compound	space group	system	functional	remark	result
wurtzite polymorph of Al₀.₇₅Sc₀.₂₅N with 2.08 vacancies per 100 cation sites charge-balanced by 2.08 vacancies per 100 N sites	-	stress-free, one quasi-random Al35Sc12N47 cell	r²SCAN+rVV10	-	mean Born effective charge of Al (perpendicular to c) 2.60 e; mean Born effective charge of Al (along c) 2.71 e; mean Born effective charge of Sc (perpendicular to c) 2.95 e; mean Born effective charge of Sc (along c) 3.36 e; mean Born effective charge of N (perpendicular to c) -2.69 e; mean Born effective charge of N (along c) -2.87 e
reaction Mo(C6H6)2* → Mo(cyclo[CCHCHCHCHCH])(C6H6)* + H* on Mo(110) precovered with 4.6 NH per nm²	-	1.75 nm² cell	RPBE//rev-vdW-DF2	any barrier to entering the layer is left out	energy of the transition state relative to the gas-phase reactant 1.43 eV
freestanding (110)-oriented tetragonal HfO₂ (P42/nmc) thin film with a thickness of 6 cation layers	-	indexed on a 3.6 × 3.6 × 5.2 Å cell, with 1 H2O taken up on each face per 26 Å² cell	r²SCAN+rVV10	not checked against measurements	energy of the crystal that it was cut from relative to the bulk monoclinic (P21/c) phase 127.8 meV per cation
OH-terminated amorphous SiO₂ (4.1 OH nm⁻²)	-	reaction Ru(PhEt)(Et-chd) → Ru(PhEt)* + Et-chd (Ru(PhEt)(Et-chd) = (1-ethyl-1,4-cyclohexadiene)(ethylbenzene)ruthenium) at a full inhibitor layer of butylphosphonic acid (bound by BuPO3H2 + OH* → PC4H10O3* + H2O; 3.4 per nm²), less one molecule per cell,, 1.45 nm² cell	HSE06-D3(BJ)//r²SCAN+rVV10	not checked against measurements; from a constrained structure, not a true saddle; one patch of a glass that a learned potential made; the constraint may raise the top; the slab has a lower form; the true top may be higher	transition-state energy (relative to the separated reactants) 2.19 eV; activation barrier (from the adsorbed state) 3.26 eV; shift of the transition-state energy by the inhibitor (inhibited less uninhibited surface, each at its best site) 1.83 eV
Mg_Al at the (101)[010] symmetric tilt grain boundary in θ-CuAl₂	-	substituting for Al 1.6 Å from the boundary plane, one solute atom per 0.92 nm²	r²SCAN	not checked against measurements; a lower structure of the clean boundary exists	segregation energy from a substitutional site in bulk CuAl2 (negative if bound) -0.29 eV
AlCl adsorbed on Ir(111)	-	1.03 nm² cell	RPBE//rev-vdW-DF2	not checked against measurements; lies above a mixture of thinner and denser layers in rev-vdW-DF2	mean adsorption energy per adsorbate (negative if bound) (2.9 per nm²) -3.11 eV; mean adsorption energy per adsorbate (negative if bound) (3.9 per nm²) -3.03 eV; mean adsorption energy per adsorbate (negative if bound) (4.8 per nm²) -3.01 eV; mean adsorption energy per adsorbate (negative if bound) (6.8 per nm²) -3.03 eV
single gas-phase pair of neutral He and Ru atoms	-	lowest electronic state found, classical scattering by the repulsive part of the potential, by centre-of-mass energy	scalar-relativistic CCSD(T)	not checked against measurements; less sure, as one determinant describes the pair poorly	momentum-transfer cross section (at 3000 eV) 0.117 Å²
OH-terminated amorphous Al₂O₃ (7.2 OH nm⁻²)	-	reaction Mo(CO)6 → Mo(CO)5* + CO at a full inhibitor layer of trichloro(propyl)silane (bound by Si(nPr)Cl3 + H* → SiC3H7Cl2* + HCl; 2.7 per nm²), 1.11 nm² cell, gas at 10 Pa	transition-state theory on HSE06-D3(BJ)//r²SCAN+rVV10	not checked against measurements; a higher saddle may lie on the way; one patch of a glass that a learned potential made; the slab has a lower form; with estimated vibrations	Arrhenius activation energy of the reaction from the adsorbed state (250 °C) 3.73 eV; log10 of the rate constant of the reaction from the adsorbed state in s⁻¹ (250 °C) -23.6; log10 of the reverse rate constant in s⁻¹ (250 °C) 8.5; log10 of the reaction probability per collision (250 °C) -33.6
otherwise H-passivated GaN(0001) slab in which one In replaces the nearest like top-layer atom not bonded to the reactive site	-	reaction NH2* + H* → NH3(g) (recombinative desorption) at two neighbouring top atoms (Ga-NH2 and Ga-H), H on three top atoms in four, 1.05 nm² cell	ωB97M-V//r²SCAN+rVV10	r2SCAN+rVV10 missed its lab check on barriers	activation barrier 1.63 eV; reverse barrier (from the adsorbed products) 0.63 eV; overall barrier (largest rise from any state to a later one, desorption included) 2.84 eV
am-InGaZnO₄	-	O atom (bonded to 3 In and 1 Ga; 2.86 Å from the defect) at interstitial H (charge +1; as a hydroxyl; nearest metals Ga at 2.5 Å, Zn at 2.5 Å, Zn at 2.7 Å, Ga at 2.8 Å and Ga at 3.0 Å)	r²SCAN	such values missed their lab check; a learned potential made the glass; includes a lasting rearrangement of the glass	quadrupole coupling C_Q of ¹⁷O 1.62 MHz; field-gradient asymmetry η 0.39
Hacac adsorbed on Al-terminated RuAl(100)	-	Hacac: acetylacetone (enol)	RPBE//rev-vdW-DF2	the same calculation in rev-vdW-DF2 missed its lab check on binding energies; some starts fell apart, so it may be short-lived	harmonic free energy of adsorption at 10 Pa (200 °C) 0.19 eV; harmonic free energy of adsorption at 10 Pa (300 °C) 0.50 eV; harmonic free energy of adsorption at 10 Pa (400 °C) 0.81 eV
gas-phase reaction Sn(iPr-amd)2 → Sn(iPr-amd) + iPr-amd	-	iPr-amd: N,N'-diisopropylacetamidinato	ωB97M(2)//PBE0-D3(BJ)	not checked against measurements	bond dissociation enthalpy at 298 K 312.1 kJ/mol
single gas-phase pair of neutral P and Au atoms	-	lowest electronic state found, classical scattering by the repulsive part of the potential, by centre-of-mass energy	scalar-relativistic ωB97M-V	not checked against measurements	momentum-transfer cross section (at 100 eV) 4.03 Å²; momentum-transfer cross section (at 300 eV) 2.57 Å²; momentum-transfer cross section (at 1000 eV) 1.37 Å²; momentum-transfer cross section (at 3000 eV) 0.697 Å²
cadmium-doped Hf₀.₅Zr₀.₅O₂ in the polar Pca2_1 phase, Cd on 3.12% of cation sites with compensating V_O on 1.56% of O sites	-	stress-free, one quasi-random Zr16Hf15CdO63 cell, uniform polarization reversal with the polar and spacer layers swapping roles	GGA-PBEsol	not checked against measurements; another path to the same state is lower	switching barrier 103.2 meV per formula unit
interstitial hydrogen at the coincidence boundary between RuAl(110) and the N-terminated TiN(111) surface	-	most stable interstitial site, one solute atom per 1.64 nm², matched at 13:21 surface cells, rotated by 11.3°, TiN strained by 1.7% and -1.2%	r²SCAN	not checked against measurements; an idealized interface, with no sites tried inside the TiN	segregation energy from an interstitial site in bulk RuAl (negative if bound) -0.26 eV
an isolated pair of neutral He and Cs atoms	-	lowest electronic state found, classical scattering by the repulsive part of the potential, by centre-of-mass energy	scalar-relativistic CCSD(T)	not checked against measurements; a point of its curve is missing	momentum-transfer cross section (at 3000 eV) 0.146 Å²
gas-phase dissociation InPhCl2⁺ → InPhCl + Cl⁺	-	-	ωB97M-V//ωB97X-D3(BJ)	not checked against measurements	dissociation energy at 0 K 7.69 eV
SiO₂/Si(001)	-	Si dangling bond (backed by three Si, a model of the Pb1 centre) with added SH (charge 0; 0.4 Å into the amorphous SiO2 from the interface; nearest its centre are S at 0.8 Å, H at 1.2 Å and Si at 1.6 Å) in a stack	PBEsol on HSE06 geometries	atoms' shifts narrowly missed their lab check; one small model of the interface	initial-state Si 2p binding-energy shift caused by the defect (one atom 1.6 Å from the defect's centre) 0.32 eV; initial-state O 1s binding-energy shift caused by the defect (one atom 3.0 Å from the defect's centre) 0.03 eV; initial-state Si 2p binding-energy shift caused by the defect (one atom 3.1 Å from the defect's centre) -0.11 eV; initial-state Si 2p binding-energy shift caused by the defect (one atom 3.2 Å from the defect's centre) -0.02 eV; initial-state Si 2p binding-energy shift caused by the defect (one atom 3.3 Å from the defect's centre) -0.02 eV; initial-state O 1s binding-energy shift caused by the defect (one atom 3.3 Å from the defect's centre, the lower in value of 2 sorts there) 0.07 eV
bare Ru(0001)	-	ordered monolayer of the phosphonic acid C6H7O3P (R-PO(OH)2 → RPO3* + H2, R = phenyl), 3.97 molecules per nm², 2 per cell	optB88-vdW on rev-vdW-DF2 geometries	not checked against measurements	reaction energy per molecule (from the uncoated surface and the gas, negative if favourable) -2.52 eV
perovskite-type CaTiO₃ in which lanthanum replaces 3 of the calcium atoms and aluminum replaces 3 of the titanium atoms in 8 formula units	-	one quasi-random cell, stress-free, space group P1, pseudocubic axes a ≤ b ≤ c	GGA-PBEsol	not checked against measurements; the perovskite cell's tilts and polarity may come from its cation order; includes local shifts around the defects	mean polar displacement of Ti along a 0.000 Å; mean polar displacement of Ti along b 0.029 Å; mean polar displacement of Ti along c 0.044 Å
reaction Rh(CH2CHCHCH2)(Cp)* → Rh(Cp)* + CH2CHCHCH2* on Rh(111)	-	-	rev-vdW-DF2	DFT didn't follow the whole path	Rh-C distance in the transition state (breaking bond) 2.12 Å; magnitude of the transition state's imaginary frequency (rigid slab) 52 cm-1; net Bader charge on the adsorbate in the transition state -0.05 e; zero-point correction to the forward barrier -0.03 eV
hexagonal indium(III) nitride	P6₃mc	intrinsic I_2 fault on the (0001) plane, under 3% tensile strain along the plane's normal, counting the work against that constant stress	LDA on r²SCAN geometries	-	step in an electron's potential energy across the fault (going towards the cation face) -0.121 eV
bare tungsten(110)	-	(cyclopentadienyl)tris(dimethylamido)hafnium adsorbed on a full inhibitor layer of 1,3-dimethylimidazol-2-ylidene (bound by IMe → C5H7N2* + ½ H2; 3.4 per nm²), 1.48 nm² cell	transition-state theory on rev-vdW-DF2//r²SCAN+rVV10	not checked against measurements; with estimated vibrations	log10 of the rate constant of molecular desorption in s⁻¹ (150 °C) 12.0
the product complex of the gas-phase ligand exchange NbBr5 + AlH(CH3)2 → NbHBr4 + Al(CH3)2Br	-	singlet	r²SCAN-D4//ωB97X-D3(BJ)	not checked against measurements	enthalpy at 298 K relative to the separated reactants -127.1 kJ/mol
cyclo[CCHCH2CHCHCHCHCH] adsorbed on Cu(111)	-	-	r²SCAN+rVV10//rev-vdW-DF2	the same calculation in rev-vdW-DF2 missed its lab check	formation energy (against CH4(g) and H2(g)) 10.38 eV
gaseous CI3	-	name: triiodomethyl radical	binary-encounter-Bethe (BEB) theory on Hartree-Fock orbitals with an ωB97M-V threshold	not checked against measurements	electron-impact ionization rate coefficient (Maxwellian electrons, kT = 2 eV) 1e-15 m³/s; electron-impact ionization rate coefficient (Maxwellian electrons, kT = 3 eV) 6.8e-15 m³/s; electron-impact ionization rate coefficient (Maxwellian electrons, kT = 5 eV) 3.6e-14 m³/s; electron-impact ionization rate coefficient (Maxwellian electrons, kT = 10 eV) 1.5e-13 m³/s
AlN	P63mc	N vacancy at the inversion domain boundary of the type IDB* on (10-10), charge +1	r²SCAN	not checked against measurements	segregation energy (on the site nearest the fault plane, negative if bound) -0.218 eV
gas-phase reaction Hf(CH3)2Cp2 + cyclo[NHSiH2NHSiH2] → Hf(NHSiH2NHSiH2CH3)(CH3)Cp2	-	second reactant: a molecular model of a silazane ring of two Si; surface modeled: silicon nitride	transition-state theory with Eckart tunneling on ωB97M-V//ωB97X-D3(BJ)	not checked against measurements; a structure keeps a stray imaginary mode	log10 of the reaction probability per collision (100 °C, high-pressure limit) -14.9; log10 of the reaction probability per collision (200 °C, high-pressure limit) -13.4; log10 of the reaction probability per collision (300 °C, high-pressure limit) -12.5; log10 of the reaction probability per collision (400 °C, high-pressure limit) -11.8
cubic barium difluoride	Fm-3m	(110) cleavage, fluorite-type structure, cut between atomic planes 2.19 Å apart, with Ba and F outermost on both sides	r²SCAN	-	density of broken bonds 29.5 per nm²; longitudinal elastic stiffness along the plane's normal 96 GPa
4H-SiC(0001), with one OH on each top Si atom	-	ordered monolayer of the silanetriol C12H28O3Si (O-H* + R-Si(OH)3 → O-Si(OH)2R* + H2O, R = dodecyl), 3.49 molecules per nm², 2 per cell	BEEF-vdW on rev-vdW-DF2 geometries	not checked against measurements; on the hexagonally stacked one of this polytype's two terraces; the silanes aren't cross-linked	reaction energy per molecule (from the uncoated surface and the gas, negative if favourable) -0.79 eV
interstitial H in amorphous In-Zn oxide (In:Zn = 1:3)	-	-	HISS	a learned potential made the glass; not checked against measurements; some of its traps are shallow in r2SCAN, and may ionise in a larger cell	standard deviation over sites of the transition level (+1/-1) 0.22 eV; standard deviation over sites of the transition level (+1/-1, after any downhill hop at each charge) 0.21 eV; standard deviation over sites of the transition level (+1/-1, counting only the hydride at -1) 0.18 eV
the reaction Me-amd* + HI* → HMe-amd* + I* on Ni(111)	-	HMe-amd: N,N'-dimethylacetamidine, Me-amd: N,N'-dimethylacetamidinate	harmonic transition-state theory on optB88-vdW//rev-vdW-DF2	the same calculation in rev-vdW-DF2 missed its lab check on barriers	log10 of the forward rate constant in s⁻¹ (200 °C, per site at unit coverages) 11.9; log10 of the forward rate constant in s⁻¹ (300 °C, per site at unit coverages) 12.1; log10 of the forward rate constant in s⁻¹ (400 °C, per site at unit coverages) 12.2; log10 of the backward rate constant in s⁻¹ (300 °C, per site at unit coverages) 0.7